Simulation summary

When CuP3O8 in C2/m is calculated with r2SCAN meta-GGA, the number of 3d electrons per copper atom in filled states is 9.7, the centre of gravity of the occupied Cu 3d states with respect to the top of the valence band is -0.33 eV, the number of 3p electrons per phosphorus atom in filled states is 0.9, the centre of gravity of the occupied P 3p states with respect to the top of the valence band is -8.83 eV, the number of 2p electrons per oxygen atom in filled states is 4.7 and the centre of gravity of the occupied O 2p states with respect to the top of the valence band is -5.76 eV.
When Tl3PuSb2Se6 in C2/m is calculated with r²SCAN+rVV10, the number of 6s electrons per thallium atom in filled states is 1.9, the centre of gravity of the occupied Tl 6s states with respect to the top of the valence band is -4.81 eV, the number of 6p electrons per thallium atom in filled states is 1.0, the number of 6d electrons per plutonium atom in filled states is 2.1, the number of 5f electrons per plutonium atom in filled states is 5.3 and the centre of gravity of the occupied Pu 5f states with respect to the top of the valence band is -0.52 eV.
When InSbCl6 in P3, #143 is calculated with r²SCAN+rVV10, the number of 3p electrons per chlorine atom in filled states is 5.4 and the centre of gravity of the occupied Cl 3p states with respect to the top of the valence band is -2.49 eV.
We ran r2SCAN meta-GGA on the Ni-Ir-Ga compound NiIr6Ga5 in Immm, #71 and found that its number of 3d electrons per nickel atom in filled states is 8.7, its centroid of the occupied Ni 3d PDOS (EF = 0) is -2.46 eV, its number of 5d electrons per iridium atom in filled states is 8.1, its centroid of the occupied Ir 5d PDOS (EF = 0) is -3.57 eV, its number of 4s electrons per gallium atom in filled states is 1.0 and its centroid of the occupied Ga 4s PDOS (EF = 0) is -8.73 eV.
We ran r2SCAN meta-GGA on the Ba-In-Sn compound Ba2In2Sn5 in P4/mmm, #123 and found that its number of 5s electrons per tin atom in filled states is 1.6, its centroid of the occupied Sn 5s PDOS (EF = 0) is -6.76 eV, its number of 5p electrons per tin atom in filled states is 2.7 and its centroid of the occupied Sn 5p PDOS (EF = 0) is -2.32 eV.
When Sc4InAlN2 (scandium indium aluminum nitride) in P-6m2, #187 is calculated with r2SCAN meta-GGA, the number of 3p electrons per aluminum atom in filled states is 2.4, the centroid of the occupied Al 3p PDOS (EF = 0) is -1.96 eV, the number of 2p electrons per nitrogen atom in filled states is 4.2 and the centroid of the occupied N 2p PDOS (EF = 0) is -4.10 eV.
We ran r²SCAN+rVV10 on the La-Mg-Bi compound LaMgBi2 in P4/nmm, #129 and found that its number of 5d electrons per lanthanum atom in filled states is 2.3, its number of 4f electrons per lanthanum atom in filled states is 0.2, its centroid of the occupied La 4f PDOS (EF = 0) is -1.78 eV, its number of 6s electrons per bismuth atom in filled states is 1.7, its centroid of the occupied Bi 6s PDOS (EF = 0) is -11.32 eV and its number of 6p electrons per bismuth atom in filled states is 3.7.
When SrBi6V4O20 in P-1 is calculated with r2SCAN meta-GGA, the number of 2p electrons per oxygen atom in filled states is 4.9 and the centre of gravity of the occupied O 2p states with respect to the top of the valence band is -2.38 eV.
We ran r2SCAN meta-GGA on Sc2S3 (scandium sulfide) in Pnma, #62 and found that its number of 3d electrons per scandium atom in filled states is 1.6, its number of 3p electrons per sulfur atom in filled states is 4.8 and its centre of gravity of the occupied S 3p states with respect to the top of the valence band is -2.40 eV.
We ran r2SCAN meta-GGA on NbFeB2 (niobium iron boride) in Pnma, #62 and found that its number of 4d electrons per niobium atom in filled states is 4.1, its centroid of the occupied Nb 4d PDOS (EF = 0) is -3.56 eV, its number of 3d electrons per iron atom in filled states is 6.7, its centroid of the occupied Fe 3d PDOS (EF = 0) is -2.91 eV, its number of 2p electrons per boron atom in filled states is 2.6 and its centroid of the occupied B 2p PDOS (EF = 0) is -4.83 eV.
When Ra4US6 (radium uranium sulfide) in R-3c, #167 is calculated with r²SCAN+rVV10, the number of 6d electrons per uranium atom in filled states is 2.5, the number of 5f electrons per uranium atom in filled states is 2.9, the centre of gravity of the occupied U 5f states with respect to the top of the valence band is -0.89 eV, the number of 3p electrons per sulfur atom in filled states is 5.1 and the centre of gravity of the occupied S 3p states with respect to the top of the valence band is -2.61 eV.
We ran r2SCAN meta-GGA on SrAs2O6 in P-31m, #162 and found that its number of 4s electrons per arsenic atom in filled states is 0.7, its centre of gravity of the occupied As 4s states with respect to the top of the valence band is -9.00 eV, its number of 4p electrons per arsenic atom in filled states is 1.2, its centre of gravity of the occupied As 4p states with respect to the top of the valence band is -4.86 eV, its number of 2p electrons per oxygen atom in filled states is 5.0 and its centre of gravity of the occupied O 2p states with respect to the top of the valence band is -2.07 eV.
When Rb2TbHoTe4 in P2/m is calculated with r²SCAN+rVV10, the number of 5p electrons per tellurium atom in filled states is 4.8 and the centre of gravity of the occupied Te 5p states with respect to the top of the valence band is -1.71 eV.
When the Ba-Au-In compound Ba2Au3In in Fmmm, #69 is calculated with r2SCAN meta-GGA, the number of 5p electrons per barium atom in filled states is 6.0, the centroid of the occupied Ba 5p PDOS (EF = 0) is -13.91 eV, the number of 5d electrons per gold atom in filled states is 9.8, the centroid of the occupied Au 5d PDOS (EF = 0) is -4.38 eV, the number of 5s electrons per indium atom in filled states is 1.6 and the centroid of the occupied In 5s PDOS (EF = 0) is -5.44 eV.
We ran r2SCAN meta-GGA on Sn3O4 in Pbam and found that its number of 5s electrons per tin atom in filled states is 1.3, its centre of gravity of the occupied Sn 5s states with respect to the top of the valence band is -5.60 eV, its number of 5p electrons per tin atom in filled states is 1.1, its centre of gravity of the occupied Sn 5p states with respect to the top of the valence band is -4.42 eV, its number of 2p electrons per oxygen atom in filled states is 5.0 and its centre of gravity of the occupied O 2p states with respect to the top of the valence band is -4.48 eV.
We ran r2SCAN meta-GGA on Sc3PdN (scandium palladium nitride) in Pm-3m, #221 and found that its number of 3d electrons per scandium atom in filled states is 1.7, its centroid of the occupied Sc 3d PDOS (EF = 0) is -2.10 eV, its number of 4d electrons per palladium atom in filled states is 9.3, its centroid of the occupied Pd 4d PDOS (EF = 0) is -2.97 eV, its number of 2p electrons per nitrogen atom in filled states is 4.3 and its centroid of the occupied N 2p PDOS (EF = 0) is -4.38 eV.
When the Ni-Au-In compound NiAu14In in Amm2, #38 is calculated with r2SCAN meta-GGA, the number of 5p electrons per indium atom in filled states is 2.5 and the centroid of the occupied In 5p PDOS (EF = 0) is -4.46 eV.
We ran r²SCAN+rVV10 on C10H16N10S2Zn in C2/c, #15 and found that its number of 3d electrons per zinc atom in filled states is 9.9, its centre of gravity of the occupied Zn 3d states with respect to the top of the valence band is -5.11 eV, its number of 2p electrons per carbon atom in filled states is 2.6, its centre of gravity of the occupied C 2p states with respect to the top of the valence band is -4.85 eV, its number of 2p electrons per nitrogen atom in filled states is 3.6 and its centre of gravity of the occupied N 2p states with respect to the top of the valence band is -4.51 eV.
We ran r²SCAN+rVV10 on LaAuSnS in R-3m and found that its number of 5d electrons per lanthanum atom in filled states is 1.8, its number of 4f electrons per lanthanum atom in filled states is 0.2, its centroid of the occupied La 4f PDOS (EF = 0) is -2.33 eV, its number of 5d electrons per gold atom in filled states is 9.6, its centroid of the occupied Au 5d PDOS (EF = 0) is -4.84 eV and its number of 5s electrons per tin atom in filled states is 1.6.
We ran r²SCAN+rVV10 on MgSe2 in P63/mmc and found that its number of 4p electrons per selenium atom in filled states is 4.7 and its centre of gravity of the occupied Se 4p states with respect to the top of the valence band is -2.94 eV.
When Sr2PdAuGa4 in Amm2 is calculated with r2SCAN meta-GGA, the number of 4d electrons per palladium atom in filled states is 9.3, the centroid of the occupied Pd 4d PDOS (EF = 0) is -3.51 eV, the number of 5d electrons per gold atom in filled states is 9.5, the centroid of the occupied Au 5d PDOS (EF = 0) is -5.37 eV, the number of 4s electrons per gallium atom in filled states is 1.3 and the centroid of the occupied Ga 4s PDOS (EF = 0) is -6.05 eV.
When the Mg-Rh-Zn compound MgRh6Zn5 in Immm, #71 is calculated with r2SCAN meta-GGA, the number of 4d electrons per rhodium atom in filled states is 8.7, the centroid of the occupied Rh 4d PDOS (EF = 0) is -1.88 eV, the number of 3d electrons per zinc atom in filled states is 10 and the centroid of the occupied Zn 3d PDOS (EF = 0) is -6.66 eV.
When Sc2RuGaC (scandium ruthenium gallium carbide) in P4/mmm, #123 is calculated with r2SCAN meta-GGA, the number of 4p electrons per gallium atom in filled states is 2.5, the centroid of the occupied Ga 4p PDOS (EF = 0) is -2.47 eV, the number of 2p electrons per carbon atom in filled states is 3.3 and the centroid of the occupied C 2p PDOS (EF = 0) is -4.17 eV.
When NiRhGe (nickel rhodium germanide) in Pnma, #62 is calculated with r2SCAN meta-GGA, the number of 4p electrons per germanium atom in filled states is 2.9 and the centroid of the occupied Ge 4p PDOS (EF = 0) is -4.49 eV.
When the Fe-Pd-Pt compound Fe4Pd5Pt in P4/mmm, #123 is calculated with r2SCAN meta-GGA, the number of 3d electrons per iron atom in filled states is 6.5, the centroid of the occupied Fe 3d PDOS (EF = 0) is -3.26 eV, the number of 4d electrons per palladium atom in filled states is 9.3, the centroid of the occupied Pd 4d PDOS (EF = 0) is -3.37 eV, the number of 5d electrons per platinum atom in filled states is 9.0 and the centroid of the occupied Pt 5d PDOS (EF = 0) is -2.85 eV.
We ran r2SCAN meta-GGA on AuAsF6 in Ia-3, #206 and found that its number of 5d electrons per gold atom in filled states is 9.9, its centre of gravity of the occupied Au 5d states with respect to the top of the valence band is -0.48 eV, its number of 4s electrons per arsenic atom in filled states is 0.6, its centre of gravity of the occupied As 4s states with respect to the top of the valence band is -11.28 eV, its number of 4p electrons per arsenic atom in filled states is 0.9 and its centre of gravity of the occupied As 4p states with respect to the top of the valence band is -7.52 eV.
We ran r²SCAN+rVV10 on InPo in R3m, #160 and found that its number of 5s electrons per indium atom in filled states is 1.2, its centroid of the occupied In 5s PDOS (EF = 0) is -5.96 eV, its number of 5p electrons per indium atom in filled states is 1.8, its centroid of the occupied In 5p PDOS (EF = 0) is -3.66 eV, its number of 6p electrons per polonium atom in filled states is 4.2 and its centroid of the occupied Po 6p PDOS (EF = 0) is -2.76 eV.
We ran r2SCAN meta-GGA on CoRhGaAl in F-43m and found that its number of 3d electrons per cobalt atom in filled states is 8.0, its centroid of the occupied Co 3d PDOS (EF = 0) is -1.90 eV, its number of 4d electrons per rhodium atom in filled states is 8.5, its centroid of the occupied Rh 4d PDOS (EF = 0) is -3.25 eV, its number of 4s electrons per gallium atom in filled states is 1.0 and its centroid of the occupied Ga 4s PDOS (EF = 0) is -8.09 eV.
When PaNp2S6 (protactinium neptunium sulfide) in Immm, #71 is calculated with r2SCAN meta-GGA, the number of 6d electrons per protactinium atom in filled states is 2.6, the number of 5f electrons per protactinium atom in filled states is 1.7, the centroid of the occupied Pa 5f PDOS (EF = 0) is -2.28 eV, the number of 6d electrons per neptunium atom in filled states is 2.0, the number of 5f electrons per neptunium atom in filled states is 4.1 and the centroid of the occupied Np 5f PDOS (EF = 0) is -0.91 eV.
We ran r2SCAN meta-GGA on the V-Pd-Pt compound VPdPt14 in P4/mmm, #123 and found that its number of 3d electrons per vanadium atom in filled states is 3.7, its centroid of the occupied V 3d PDOS (EF = 0) is -2.37 eV, its number of 4d electrons per palladium atom in filled states is 9.2, its centroid of the occupied Pd 4d PDOS (EF = 0) is -2.97 eV, its number of 5d electrons per platinum atom in filled states is 8.9 and its centroid of the occupied Pt 5d PDOS (EF = 0) is -3.47 eV.
We ran r²SCAN+rVV10 on C9H10NO9Tb in P-1, #2 and found that its number of 2p electrons per nitrogen atom in filled states is 3.7, its centre of gravity of the occupied N 2p states with respect to the top of the valence band is -6.48 eV, its number of 1s electrons per hydrogen atom in filled states is 0.5, its centre of gravity of the occupied H 1s states with respect to the top of the valence band is -6.12 eV, its number of 5d electrons per terbium atom in filled states is 1.2 and its centre of gravity of the occupied Tb 5d states with respect to the top of the valence band is -4.64 eV.
When YB in Pnma is calculated with r2SCAN meta-GGA, the number of 4d electrons per yttrium atom in filled states is 1.9, the centroid of the occupied Y 4d PDOS (EF = 0) is -1.88 eV, the number of 2p electrons per boron atom in filled states is 2.6 and the centroid of the occupied B 2p PDOS (EF = 0) is -3.26 eV.